Simulation summary

Compound, Space group, Case, Functional, Result, lab value
ilmenite TiCoO3, -, structure optimized with r2SCAN+U, HSE06, calculated E_g 3.7 eV, band gap 2.2 eV
Cr2N, No. 162, -, PBE, ΔH_f -0.4 eV/atom, "formation enthalpy -114 kJ/mol, or -0.394 eV/atom (298 K)"
NdTe2, P4/nmm, -, HSE06, ΔH_f -1.5 eV/atom, -
minium (Pb3O4), -, -, r²SCAN, unit-cell edge length a 8.912 Å; unit cell dimension c 6.638 Å, "a = 8.8, c = 6.56 Å (minium)"